First-principles data

With PBEsol, we obtain for a (100)-oriented surface of B₂NP [P4̄m2] (thickness t = 13.0 Å) an ionization energy of 4.89 eV. Calculations on the neutral Se vacancy (V(Se)) (next to 3 In and 1 Sn) in ordered Sn₀.₅Ge₀.₅In₂Se₄ [R3m] (supercell of 28 atoms) with HISS yield a near-Fermi-level density of states (DOS, window half-width ≈ 0.4 eV) of 0.014 states/eV per atom. Calculations on a (100)-oriented surface of RhCaSb₂ [P4/nmm] (thickness t = 4.3 Å) with vdW-DF3-opt1 (remark: doubtful) yield a near-Fermi-level density of states (DOS, window half-width ≈ 0.2 eV) of 0.926 states/eV per atom. With r2SCANh, we obtain for Na at the Ba position (Na(Ba)) (site 2 of 4) in CrBa₅N₅ [C2/m] (1 out of 20) a net spin magnetic moment per cell of 1 Bohr magnetons and a maximum site-projected spin moment of 0.013 Bohr magnetons. Calculations on a (112̄0)-oriented surface of ordered Hf₀.₅Zr₀.₅B₂ [P6/mmm] (thickness t = 4.7 Å) with r2SCAN yield a surface energy of 3.51 J m⁻². Calculations on a neutral H interstitial in Cd2SSe [R3m] (48-atom cell) with HSE06 yield a calculated widest DOS gap near the Fermi level EF of 1.380 eV and a calculated energy separation between the highest filled and lowest empty states of 0.000 eV. With PBEsol, we obtain for a (101)-oriented surface of TaZr₂Ge₂ [P4/mbm] (thickness t = 9.9 Å) a workfunction of 3.83 eV. Calculations on FeAuSb4 [P21/c] with PBEsol yield a lowest zone-center optical phonon frequency (negative if imaginary) of 60.80 cm⁻¹. Calculations on Sn₅Ag₆ [C2/c] with vdW-DF-cx yield a near-Fermi-level density of states (DOS, window half-width ≈ 0.4 eV) of 0.371 states/eV per atom. With LDA, we obtain for P substituting for O in Ni2GeO4 [Fd-3m] (1 in 32) a net spin magnetic moment per cell of 29 Bohr magnetons and a maximum site-projected spin moment of 1.516 Bohr magnetons. With AM05, we obtain for CsCl-type NpAs [Pm-3m] a magnetization M of 1.93 μB per atom. With HSE06, we obtain for S at the C position (S(C)) (6-fold site) in VNb₂CN₂ [P3m1] (1 out of 8) a near-Fermi-level density of states (DOS, window half-width ≈ 0.4 eV) of 0.287 states/eV per atom.